First-principles data

We ran CCSD(T)//ωB97X-D3(BJ) on the TiCl2 + NH2 dissociation channel of the isolated TiCl2(NH2) molecule (remark: not checked against measurements) and found that its 0 K bond dissociation energy is 4.00 eV.
We ran r2SCAN-D4//ωB97X-D3(BJ) on the Ir(N2) + CO dissociation channel of the isolated Ir(CO)(N2) molecule (remark: not checked against measurements) and found that its 0 K bond dissociation energy is 3.12 eV.
When the Fe(CO)(NO) + CO dissociation channel of the isolated Fe(CO)2(NO) molecule is calculated with PBE0-D3(BJ)//ωB97X-D3(BJ) (remark: not checked against measurements), the 0 K bond dissociation energy is 1.35 eV.
When the removal of one hydrogen atom from an isolated GeHF molecule to leave GeF is calculated with r2SCAN-D4//ωB97X-D3(BJ) (remark: not checked against measurements), the 0 K bond dissociation energy is 2.76 eV.
We ran ωB97M-V//ωB97X-D3(BJ) on the gas-phase dissociation IrCp(CNMe) → IrCp + CNMe (CNMe: methyl isocyanide) (remark: not checked against measurements; far from the other functionals; a ground state's spin is unsure) and found that its 0 K bond dissociation energy is 2.78 eV.
We ran B2GP-PLYP-D3(BJ)//ωB97X-D3(BJ) on the gas-phase dissociation ZnMe(iBu) → Zn(iBu) + CH3 (remark: not checked against measurements) and found that its 0 K bond dissociation energy is 3.02 eV.
When the gas-phase dissociation SiF3(NCO) → SiF3 + NCO is calculated with CCSD(T)//ωB97X-D3(BJ) (remark: not checked against measurements), the 0 K bond dissociation energy is 5.53 eV.
We ran PBE0-D3(BJ)//ωB97X-D3(BJ) on the removal of one chlorine atom from an isolated BCl(NH2) molecule to leave B(NH2) (remark: not checked against measurements) and found that its 0 K bond dissociation energy is 4.02 eV.